Q: What does MS-B86bl give for ZrMoWO8 in P3m1, #156 (remark: doubtful: it includes the strain energy of another functional's geometry)?
A: The E_mix (ref. ZrMo2O8 and ZrW2O8, both P-3m1) is -0.190 meV/atom.